| Crystal | Case | Method | Mean distance from Al to 4 O neighbours (for the defect's Al) [Å] |
|---|---|---|---|
| α-quartz silica | Ge–Al defect pair (Ge_Si–Al_Si), defect charge -1, C1 point symmetry | HSE06 at r2SCAN's lattice | 1.731 |
| hafnon (hafnium silicate) | substitutional Al impurity at the Si site, tetragonal (D2d) defect with net charge -1 | RPBE at r2SCAN's lattice | 1.726 |